{"formula": "C", "sg": "Fd-3m", "case": "Al on C's site next to N on C's site, charge -1, spin 1/2, about Cs symmetry, nucleus: C with 4 C at 1.53 to 1.55 Å, 2.36 Å from the atom with the most spin", "xc": "HSE06", "¹³C hyperfine tensor eigenvalue with the smallest absolute value [MHz]": 18.4, "intermediate-magnitude principal value of the ¹³C hyperfine tensor [MHz]": 19.0, "¹³C hyperfine principal value A_zz (largest in magnitude) [MHz]": 23.4, "core spin-polarisation contribution to the ¹³C Fermi contact term [MHz]": -0.85}